{"compound": "CaY3As4", "space_group": "P2/c", "method": "r2SCAN+rVV10", "calcium 3d density of states at the Fermi energy per eV per calcium atom": 0.19, "yttrium 4d density of states at the Fermi energy per eV per yttrium atom": 0.15, "arsenic 4s density of states at the Fermi energy per eV per arsenic atom": 0.003, "arsenic 4p density of states at the Fermi energy per eV per arsenic atom": 0.53}
{"compound": "orthorhombic Cu1 Pt5 Y6", "space_group": "Immm", "method": "r²SCAN", "yttrium 4d density of states at the Fermi energy per eV per yttrium atom": 0.62, "platinum 5d density of states at the Fermi energy per eV per platinum atom": 0.22, "copper 3d density of states at the Fermi energy per eV per copper atom": 0.12}
{"compound": "tetragonal Au1 C1 Sc3", "space_group": "I4/mcm", "method": "r²SCAN", "scandium 3d density of states at the Fermi energy per eV per scandium atom": 1.04, "gold 5d density of states at the Fermi energy per eV per gold atom": 0.067, "carbon 2p density of states at the Fermi energy per eV per carbon atom": 0.12}
{"compound": "rhombohedral Al1 O6 Pd1 Sr2", "space_group": "R-3m", "method": "r²SCAN", "strontium 4d density of states at the Fermi energy per eV per strontium atom": 0.027, "palladium 4d density of states at the Fermi energy per eV per palladium atom": 0.33, "aluminum 3p density of states at the Fermi energy per eV per aluminum atom": 0.002, "oxygen 2p density of states at the Fermi energy per eV per oxygen atom": 0.28}